DFT results

CuCoFeF6 (P4_2nm) was studied in r2SCAN+U, where its computed least direct gap equals 0.34 eV.
Within hybrid DFT (HSE06), Sc2V4O9 (P2/c) is found to have a computed least direct gap of 2.37 eV.
Within DFT (r2SCAN), Na4Sr2SiP4 (Cc) is found to have a computed least direct gap of 1.28 eV.
CsNb4Cl11 (Pmma) was studied in hybrid DFT (HSE06), where its computed least direct gap equals 1.34 eV and its computed band gap with spin-orbit coupling equals 1.31 eV.